DFT (PBEsol) predicts that FePt2 [I4/mmm] (on the lattice of FeNi2) has a net moment of 0.63 μB per atom.

DFT (PBEsol) gives Te2Ta2O9 [Fdd2] a mean electron mass of 0.91 electron masses.

DFT (PBEsol) gives NaCu3O2 [R-3m] (at 2.5 GPa) a volume of 13.9 Å³ per atom.

DFT (PBE) gives rock-salt GeC [Fm3̄m] (remark: doubtful: it includes the strain energy of another functional's geometry) an energy relative to the P63/mmc structure of 407.3 meV/atom.

r2SCAN+rVV10 gives trigonal ordered Sn₀.₅Ge₀.₅S₂ [P3̄m1] a calculated band gap of 0.95 eV.

PET-OMAD-S (machine-learned potential) gives tetragonal Bi₂TiAlO₆ [I4/m] a volume of 11.4 Å³ per atom.

DFT (r2SCAN) gives trigonal TiSiO₄ [P321] a mean electron mass of 2.44 electron masses.

DFT-LDA predicts that MnFe2Si [Fm-3m] (+2% uniaxial strain along [111]) has a net moment of 0.75 μB per atom. When unstrained MnFe2Si (L2_1, Fm-3m) is measured, the saturation moment per atom is 0.44 μB.

DFT (PBEsol) predicts that tetragonal BaLiAgGeSe₄ [I4̄] has a calculated band gap of 0.60 eV.

DFT (PBE) gives ZrSiC2 [P63mc] a calculated smallest direct gap of 0.667 eV.

DFT (PBE) gives tetragonal Pb₂NbTiO₆ [P4/mmm] (+2% strain applied along the [110] axis) a density of states within about 0.2 eV of the Fermi level of 0.255 states/eV per atom, a largest spin moment on one atom of 0.001 μB, an energy relative to the unstrained cell of 2.579 meV/atom and a uniaxial stress, positive in tension of 3.361 GPa.

HSEsol predicts that HfZrNb2O8 [C222] has a calculated band gap of 0.00 eV.

PET-MAD-S 1.6 (machine-learned potential) predicts that orthorhombic In₃PAs₂ [C222₁] has an energy of formation of -0.38 eV per atom.

DFT (PBE) predicts that orthorhombic Rh₅Ga₂As [Pbam] (biaxial ε_∥ = +0.5%, (100) plane) has a density of states within about 0.4 eV of the Fermi level of 0.540 states/eV per atom.

DFT (PBE) predicts that tetragonal CsLiTeO₄ [I4̄] has a bulk modulus of 23 GPa.

DFT (PBE) gives orthorhombic Sr₂SnTiO₆ [Pmm2] (remark: doubtful: it includes the strain energy of another functional's geometry) an energy of formation of -2.67 eV per atom.

PET-MAD-S 1.6 (machine-learned potential) gives LiNbO3-type LiTaO₃ (biaxial ε_∥ = -1%, (0001) plane) an energy relative to the unstrained cell of 1.543 meV/atom and a mean in-plane stress, positive in tension of -2.383 GPa.

DFT (PBE) predicts that FeCo7 [Cmm2] (+2% uniaxial strain along [010]) has a density of states within about 0.2 eV of the Fermi level of 0.912 states/eV per atom, a spin polarisation near the Fermi level of -67.53 %, a largest spin moment on one atom of 2.578 μB, an energy relative to the unstrained cell of 4.373 meV/atom and a uniaxial stress, positive in tension of 6.274 GPa.

MACE-MPA-0 (machine-learned potential) gives orthorhombic ordered Cd₀.₁₂₅Zn₀.₈₇₅O [Amm2] a lowest optical phonon at the zone centre (negative if imaginary) of 56.74 cm⁻¹.

EAM (force field) predicts that tetragonal CoCu₂Ti [P4mm] (remark: doubtful: it relaxed to a cell whose proportions differ from the given one's by over 8%) has a volume of 13.2 Å³ per atom.

SevenNet-l3i5 (machine-learned potential) predicts that tetragonal La₂CoO₄ [I4/mmm] has an elastic constant C44 of 29.86 GPa.

DFT (PBEsol) predicts that monoclinic Sr₂RuSnO₆ [C2/m] (-0.5% strain applied along the [100] axis) has a longest distance from Sn to its first shell of neighbours of 2.066 Å and a mean transverse strain of 0.163 %.

revTPSS predicts that tetragonal LiAgSe [P4/nmm] (biaxial ε_∥ = -1%, (001) plane) has a volume of 17.3 Å³ per atom.

DFT (PBEsol) predicts that cubic ordered Sn₀.₂₅Si₀.₇₅C [P4̄3m] (under an applied pressure of 12 GPa) has a static permittivity of 11.3.